TiSiO4 (space group Cmmm)
functional: GW (G₀W₀@PBE)
calculated smallest direct gap: 2.785 eV

Li2NaF3 (space group P2/m), +1% biaxial strain in (010), no Poisson relaxation
functional: HSE06@PBE
calculated smallest direct gap: 9.680 eV

HfSiC2 (space group R3m), +2.25% biaxial strain in (0001), no Poisson relaxation
functional: revPBE
calculated smallest direct gap: 1.369 eV

LiHTa2O6 (space group R3), at 10 GPa
functional: PBE0@PBE
calculated smallest direct gap: 6.218 eV

Sn5PbBa4O15 (space group P4/mmm), +6.75% [100]/[001] shear strain
functional: GGA-PBE
calculated smallest direct gap: 0.966 eV

Al2GaInO6 (space group R3), pressurized to 4 GPa
functional: HSE06@PBE
calculated smallest direct gap: 4.987 eV

SnGeO4 (space group P321)
functional: HSE06@PBE
calculated smallest direct gap: 4.009 eV

hexagonal GST225 (space group P-3m1), +1.8% [11-20]/[0001] shear strain
functional: GLLB-SC
remark: doubtful: the k-points may have missed a band edge, or a crossing of bands
calculated smallest direct gap: 0.501 eV
measured: unstrained Ge2Sb2Te5 (hexagonal, P-3m1): optical gap = 0.5 eV

goethite (HFeO2) (space group Pnma)
functional: GGA-PBE
calculated smallest direct gap: 0.475 eV

ZrTi3O8 (space group P2/m), +3% biaxial strain in the (100) plane
functional: GGA-PBE
calculated smallest direct gap: 1.935 eV

Na3SbS4 (space group I-43m), +2.25% shear strain between [001] and [110]
functional: GW (G₀W₀@PBE)
calculated smallest direct gap: 3.392 eV

SnAl2CaO6 (space group R32), pressurized to 10 GPa
functional: GGA-PBEsol
calculated smallest direct gap: 1.353 eV

SnSiO4 (space group Cc), -1.5% [100] uniaxial strain, lateral dimensions fixed
functional: HSE06@PBE
calculated smallest direct gap: 4.659 eV

AlBN2 (space group P3m1), under uniaxial strain of -2% in the [11-20] direction
functional: GGA-PBEsol
calculated smallest direct gap: 4.897 eV

SiH (space group P-3m1), -2% biaxial strain in the (0001) plane
functional: r²SCAN+D3(BJ)
calculated smallest direct gap: 2.550 eV

Y3Ga2ScN6 (space group Cm)
functional: HSEsol
calculated smallest direct gap: 2.786 eV

SnCdGe2O7 (space group C2), under uniaxial strain of -2% in the [100] direction
functional: HSE06@PBE
calculated smallest direct gap: 3.840 eV

MgPb4S3Se2 (space group Cm), +4.5% shear strain between [001] and [010]
functional: r²SCAN
calculated smallest direct gap: 1.359 eV

HfGeO4 (space group I-4m2)
functional: LAK
calculated smallest direct gap: 4.285 eV

CuZn2InSe4 (space group I-42m)
functional: GGA-PBE
calculated smallest direct gap: 0.174 eV

SnSr2S4 (space group Ama2), +2.4% biaxial strain in (010), no Poisson relaxation
functional: HSE06@PBE
calculated smallest direct gap: 3.414 eV

K2Sb2Al2O7 (space group P-3m1), +1.2% [1-100]/[0001] shear strain
functional: HSE06@PBE
calculated smallest direct gap: 4.738 eV

SnSi3 (space group P-4m2)
functional: GW (G₀W₀@PBE)
calculated smallest direct gap: 0.921 eV

wurtzite GaN (space group P63mc), +1.5% biaxial strain in the (0001) plane, other dimensions held
functional: GW (G₀W₀@PBE)
calculated smallest direct gap: 2.661 eV
measured: unstrained GaN (2H, P63mc): band gap = 3.39 eV (direct)